[HSE06] Ta2Nb2GeSi (P4mm): density of states within about 0.2 eV of the Fermi level = 0.375 states/eV per atom
[HSE06] Au2RhBa (R-3m), on the lattice of BaRhCu2: density of states within about 0.2 eV of the Fermi level = 0.485 states/eV per atom, mean Fermi velocity = 5.514 10⁵ m/s
[mBEEF] Ga3PSb2 (P3m1), at 1 GPa (remark: doubtful: the cell isn't fully relaxed): density of states within about 0.2 eV of the Fermi level = 0.028 states/eV per atom
[AM05] SnAu2Sc (I4/mmm): density of states within about 0.2 eV of the Fermi level = 0.358 states/eV per atom, mean Fermi velocity = 8.747 10⁵ m/s
[PBEsol] Mg2Y2Au2AgZn (P-4m2), on the lattice of Mg2Sc2Au2AgZn: density of states within about 0.2 eV of the Fermi level = 0.529 states/eV per atom
[HSE06] VHfTa2N4 (P4mm): density of states within about 0.2 eV of the Fermi level = 0.362 states/eV per atom
[SCAN] SnAgY2 (Fm-3m): density of states within about 0.2 eV of the Fermi level = 0.843 states/eV per atom, mean Fermi velocity = 2.880 10⁵ m/s
[LDA] PbSn4Si3 (R3m): density of states within about 0.2 eV of the Fermi level = 0.125 states/eV per atom, shear modulus (Hill average) = 31.36 GPa, Young's modulus (Hill average) = 78.92 GPa, elastic constant C11 = 97.09 GPa, elastic constant C12 = 34.78 GPa, elastic constant C13 = 28.09 GPa
[HSE06+D3(BJ)] HgSbP (Cm), -1.6% uniaxial strain along [010]: density of states within about 0.2 eV of the Fermi level = 0.026 states/eV per atom
[N12-SX] NbSc3O (Pm-3m): density of states within about 0.2 eV of the Fermi level = 0.815 states/eV per atom
[r²SCAN] Cd4Bi (P-3m1), on the lattice of In4Bi: density of states within about 0.2 eV of the Fermi level = 0.423 states/eV per atom
[rSCAN] Ta2WTi (Fm-3m): density of states within about 0.2 eV of the Fermi level = 1.404 states/eV per atom
[PBEsol+SOC] AgHfGe (P-6m2): density of states within about 0.2 eV of the Fermi level = 0.573 states/eV per atom
[r2SCAN+D3(BJ)-ATM] Ti2CGe MAX phase (P63/mmc), +1.5% biaxial strain in the (10-10) plane: density of states within about 0.2 eV of the Fermi level = 0.398 states/eV per atom, energy relative to the unstrained cell = 6.579 meV/atom, mean in-plane stress, positive in tension = 5.188 GPa
[PBEsol] NbTiSi2 (Immm), on the lattice of TiVSi2: density of states within about 0.2 eV of the Fermi level = 0.505 states/eV per atom, mean Fermi velocity = 5.381 10⁵ m/s, Drude plasma energy (mean over directions) = 6.003 eV, resistivity times mean free path, ρλ (mean over directions) = 9.102 10⁻¹⁶ Ω m²
[LDA] Co2Sn3 (P-3m1): density of states within about 0.2 eV of the Fermi level = 0.506 states/eV per atom, shear modulus (Hill average) = 41.52 GPa, Young's modulus (Hill average) = 112.0 GPa, elastic constant C11 = 163.5 GPa, elastic constant C12 = 97.80 GPa, elastic constant C13 = 97.24 GPa
[LDA] Hf4CB3 (Pm-3m): density of states within about 0.2 eV of the Fermi level = 0.410 states/eV per atom
[LAK] GaMgBa (P4/nmm), on the lattice of BaMgSi: density of states within about 0.2 eV of the Fermi level = 0.651 states/eV per atom
[r²SCAN] Ir5RhSi4 (C2/m), +3.6% biaxial strain in the (001) plane, other dimensions held: density of states within about 0.2 eV of the Fermi level = 0.232 states/eV per atom, energy relative to the unstrained cell = 63.91 meV/atom, mean in-plane stress, positive in tension = 18.42 GPa
[HSE03+SOC] Sc3SbBi2 (P-3m1), on the lattice of Y3SbBi2: density of states within about 0.2 eV of the Fermi level = 0.161 states/eV per atom
[LDA] NiSe2 (P-3m1): density of states within about 0.2 eV of the Fermi level = 0.470 states/eV per atom, mean Fermi velocity = 5.418 10⁵ m/s
[HSE06] GeTe2 (P-3m1), on the lattice of PtTe2: density of states within about 0.2 eV of the Fermi level = 0.425 states/eV per atom, mean Fermi velocity = 12.44 10⁵ m/s
[LDA] ScO2 (P-1): density of states within about 0.2 eV of the Fermi level = 0.318 states/eV per atom
[HSE06] Zr2CO (R-3m), +0.5% uniaxial strain along [0001]: density of states within about 0.2 eV of the Fermi level = 0.232 states/eV per atom, mean Fermi velocity = 7.401 10⁵ m/s, energy relative to the unstrained cell = 0.259 meV/atom, uniaxial stress, positive in tension = 1.397 GPa